{"formula": "EuNb2V2O11", "sg": "R-3m", "xc": "r2SCAN", "⟨q_Bader⟩(Eu) [e]": 1.86, "⟨q_Bader⟩(Nb) [e]": 2.92, "⟨q_Bader⟩(V) [e]": 2.27, "⟨q_Bader⟩(O) [e]": -1.11}
{"formula": "BBr3Cs", "sg": "Pnnm, no. 58", "xc": "r²SCAN+rVV10", "⟨q_Bader⟩(Cs) [e]": 0.85, "⟨q_Bader⟩(B) [e]": 1.04, "⟨q_Bader⟩(Br) [e]": -0.63}
{"formula": "O3RbReS", "sg": "P2_1/c, no. 14", "xc": "r2SCAN", "⟨q_Bader⟩(Rb) [e]": 0.90, "⟨q_Bader⟩(Re) [e]": 2.56, "⟨q_Bader⟩(O) [e]": -0.94, "⟨q_Bader⟩(S) [e]": -0.65}
{"formula": "Ca3Ga4Ge6", "sg": "C2/m", "xc": "r2SCAN", "⟨q_Bader⟩(Ca) [e]": 1.40, "⟨q_Bader⟩(Ga) [e]": 0.09, "⟨q_Bader⟩(Ge) [e]": -0.76}
{"formula": "O5Pu2", "sg": "C2/c, no. 15", "xc": "r²SCAN+U", "⟨q_Bader⟩(Pu) [e]": 2.60, "⟨q_Bader⟩(O) [e]": -1.04}
{"formula": "EuAl2S4 (europium thioaluminate)", "sg": "Cccm, no. 66", "xc": "r2SCAN", "⟨q_Bader⟩(Eu) [e]": 1.55, "⟨q_Bader⟩(Al) [e]": 2.35, "⟨q_Bader⟩(S) [e]": -1.56}
{"formula": "HfNSc", "sg": "P3m1, no. 156", "xc": "r2SCAN", "⟨q_Bader⟩(Sc) [e]": 1.45, "⟨q_Bader⟩(Hf) [e]": 0.57, "⟨q_Bader⟩(N) [e]": -2.02}
{"formula": "Sr2Pd5Au5", "sg": "Pmmm", "xc": "r2SCAN", "⟨q_Bader⟩(Sr) [e]": 1.50, "⟨q_Bader⟩(Pd) [e]": -0.21, "⟨q_Bader⟩(Au) [e]": -0.39}
{"formula": "TiWRe", "sg": "Cmcm", "xc": "r2SCAN", "⟨q_Bader⟩(Ti) [e]": 1.37, "⟨q_Bader⟩(W) [e]": -0.10, "⟨q_Bader⟩(Re) [e]": -1.27}
{"formula": "NiPt3", "sg": "C2/m, no. 12", "xc": "r2SCAN", "⟨q_Bader⟩(Ni) [e]": 0.53, "⟨q_Bader⟩(Pt) [e]": -0.18}
{"formula": "AuBa2Ga7", "sg": "P4mm, no. 99", "xc": "r2SCAN", "⟨q_Bader⟩(Ba) [e]": 1.24, "⟨q_Bader⟩(Au) [e]": -1.12, "⟨q_Bader⟩(Ga) [e]": -0.19}
{"formula": "AlFeNiV", "sg": "F-43m, no. 216", "xc": "r2SCAN", "⟨q_Bader⟩(V) [e]": 1.00, "⟨q_Bader⟩(Fe) [e]": -1.38, "⟨q_Bader⟩(Ni) [e]": -1.40, "⟨q_Bader⟩(Al) [e]": 1.78}
{"formula": "Ni8PtZr3", "sg": "R3m, no. 160", "xc": "r2SCAN", "⟨q_Bader⟩(Zr) [e]": 1.60, "⟨q_Bader⟩(Ni) [e]": -0.47, "⟨q_Bader⟩(Pt) [e]": -1.03}
{"formula": "La5Ni6", "sg": "Cmmm, no. 65", "xc": "r2SCAN", "⟨q_Bader⟩(La) [e]": 1.18, "⟨q_Bader⟩(Ni) [e]": -0.99}
{"formula": "RuTe2Y6", "sg": "P-62m, no. 189", "xc": "r²SCAN+rVV10", "⟨q_Bader⟩(Y) [e]": 1.19, "⟨q_Bader⟩(Ru) [e]": -3.44, "⟨q_Bader⟩(Te) [e]": -1.85}
{"formula": "AcAlSiZn2", "sg": "Imm2, no. 44", "xc": "r2SCAN", "⟨q_Bader⟩(Ac) [e]": 1.59, "⟨q_Bader⟩(Zn) [e]": -0.51, "⟨q_Bader⟩(Al) [e]": 0.95, "⟨q_Bader⟩(Si) [e]": -1.52}
{"formula": "In3Si2Y2", "sg": "C2/m, no. 12", "xc": "r2SCAN", "⟨q_Bader⟩(Y) [e]": 1.55, "⟨q_Bader⟩(In) [e]": -0.28, "⟨q_Bader⟩(Si) [e]": -1.13}
{"formula": "Ag3F7Zn", "sg": "Cm, no. 8", "xc": "r2SCAN", "⟨q_Bader⟩(Ag) [e]": 1.12, "⟨q_Bader⟩(Zn) [e]": 1.51, "⟨q_Bader⟩(F) [e]": -0.70}
{"formula": "PdSb", "sg": "P21/m", "xc": "r2SCAN", "⟨q_Bader⟩(Pd) [e]": -0.41, "⟨q_Bader⟩(Sb) [e]": 0.41}
{"formula": "Be2CoFeIr2Si2", "sg": "P-4m2, no. 115", "xc": "r2SCAN", "⟨q_Bader⟩(Fe) [e]": -0.27, "⟨q_Bader⟩(Co) [e]": -0.25, "⟨q_Bader⟩(Ir) [e]": -2.66, "⟨q_Bader⟩(Be) [e]": 1.62, "⟨q_Bader⟩(Si) [e]": 1.31}
{"formula": "BiCaO3", "sg": "R3, no. 146", "xc": "r2SCAN", "⟨q_Bader⟩(Ca) [e]": 1.60, "⟨q_Bader⟩(Bi) [e]": 2.23, "⟨q_Bader⟩(O) [e]": -1.28}
{"formula": "Sr2Zn3Ga5", "sg": "Ibam", "xc": "r2SCAN", "⟨q_Bader⟩(Sr) [e]": 1.36, "⟨q_Bader⟩(Zn) [e]": -0.28, "⟨q_Bader⟩(Ga) [e]": -0.38}
{"formula": "Nb2V9Zr", "sg": "R-3m, no. 166", "xc": "r2SCAN", "⟨q_Bader⟩(Zr) [e]": 1.46, "⟨q_Bader⟩(Nb) [e]": 0.35, "⟨q_Bader⟩(V) [e]": -0.24}
{"formula": "Sr3Ca7Au4", "sg": "C2/m", "xc": "r2SCAN", "⟨q_Bader⟩(Sr) [e]": 1.23, "⟨q_Bader⟩(Ca) [e]": 1.02, "⟨q_Bader⟩(Au) [e]": -2.70}